Computed values

GGA-PBEsol run on Mn2RuPtP2 (space group Pmn21) finished: lattice constant a = 3.631 Å, lattice constant b = 6.098 Å, lattice constant c = 7.083 Å, density = 9.909 g/cm³, mean distance to the nearest neighbour = 2.321 Å, shortest distance between two atoms = 2.262 Å
GGA-PBE run on MgZnO2 (space group Cm) finished: lattice constant a = 11.87 Å, lattice constant b = 3.303 Å, lattice constant c = 5.677 Å, density = 4.116 g/cm³, mean distance to the nearest neighbour = 1.989 Å, β of the conventional cell = 118.1 °
DFT-LDA run on Ta2O5 (space group Cmmm), Zr substituting for Ta, 12.5% Zr finished: lattice constant a = 3.839 Å, lattice constant b = 13.03 Å, lattice constant c = 3.857 Å, mean distance from the doped site to its 6 nearest neighbours = 2.070 Å, change in volume per atom = 1.192 %
GGA-PBE run on Sc2InN3 (space group #71) finished: lattice constant a = 3.250 Å, lattice constant b = 4.583 Å, lattice constant c = 9.675 Å
DFT-LDA run on Ge2Si (space group Pmn21), Ga substituting for Ge (next to 3 Ge and 1 Si), 1 in 16 finished: lattice constant a = 3.925 Å, lattice constant b = 11.80 Å, lattice constant c = 5.540 Å, mean distance from the doped site to its 4 nearest neighbours = 2.400 Å, change in volume per atom = 0.144 %
GGA-PBE run on NaFeO2 (space group #12) finished: lattice constant a = 5.368 Å, lattice constant b = 3.022 Å, lattice constant c = 5.682 Å
PBE+D3(BJ) run on TaMoSSe3 (space group P3m1), Cl substituting for S, 1 in 4 finished: lattice constant a = 3.318 Å, lattice constant c = 12.58 Å, mean distance from the doped site to its 3 nearest neighbours = 2.567 Å, change in volume per atom = 0.426 %
GGA-PBEsol run on Cd6S5Se (space group #156), As-for-S substitution (As_S) (site 5 of 5), As doping level: 6.67% finished: lattice constant a = 4.161 Å, lattice constant c = 20.44 Å, mean distance from the doped site to its 4 nearest neighbours = 2.574 Å, change in volume per atom = 0.665 %
GGA-PBE run on TiVGe4 (space group F222) finished: lattice constant a = 4.973 Å, lattice constant b = 8.548 Å, lattice constant c = 8.743 Å, density = 6.957 g/cm³, mean distance to the nearest neighbour = 2.612 Å, mean distance from Ti to its 10 nearest neighbours = 2.760 Å
r2SCAN+rVV10 run on 2H-WSSe finished: lattice constant a = 3.238 Å, lattice constant c = 12.80 Å
PBE+D3(BJ) run on HfCl4 (space group #2) finished: lattice constant a = 6.175 Å, lattice constant b = 6.308 Å, lattice constant c = 7.388 Å
r2SCAN+D3(BJ) run on Zr2SSe3 (space group #8) finished: lattice constant a = 13.84 Å, lattice constant b = 3.761 Å, lattice constant c = 6.499 Å